Simulation summary

- WNbS4 (P-6m2), neutral Nb vacancy (V_{Nb}), 24-atom cell: DFT-LDA density of states within about 0.4 eV of the Fermi level 0.266 states/eV per atom
- CsKNiCl5 (Imm2): DFT-LDA (remark: doubtful: the cell and its end members may not have kept one structure) energy of mixing from K2NiCl5 and Cs2NiCl5 in the I4mm structure 13.55 meV/atom
- Cu3BiSe4(1 1 0) surface (Pmn21), 10.4 Å film: r2SCAN meta-GGA mean distance to the nearest neighbour 2.390 Å, distance between the film's outermost nuclei 9.914 Å, shortest distance between two atoms 2.280 Å
- MgTaNi2 (P4/mmm): DFT (PBEsol) (remark: without LO-TO splitting) top optical phonon 273 cm-1